Calculated properties

With DD-PBE0 on HSE06 geometries, we obtain for Al on Si's site next to interstitial F in alpha-quartz SiO2 (space group P3221) (charge +1, spin 1/2, about C1 symmetry, nucleus: O with 2 Si at 1.60 to 1.63 Å, 2.52 Å from the atom with the most spin) (remark: a lower, rearranged state exists; HSE06, which gave the structure, may spread the hole too far) a ¹⁷O isotropic hyperfine coupling constant of -15.6 MHz, an A_dip(¹⁷O) (A∥ = A_iso + 2A_dip) of -13.3 MHz, a ¹⁷O nuclear quadrupole coupling e²Qq/h of -5.15 MHz and a net spin within the atom's Voronoi cell of 0.070 electrons.

Calculations on a Ta_Hf center in monoclinic hafnium dioxide (space group #14) (charge 0, spin 1/2, about C1 symmetry, nucleus: O with 2 Hf at 2.04 to 2.14 Å and 1 Ta at 2.05 Å, 2.05 Å from the atom with the most spin) with DD-PBE0 on HSE06 geometries yield a ¹⁷O isotropic hyperfine coupling constant of 3.69 MHz, an A_dip(¹⁷O) (A∥ = A_iso + 2A_dip) of -3.28 MHz and a net spin within the atom's Voronoi cell of 0.035 electrons.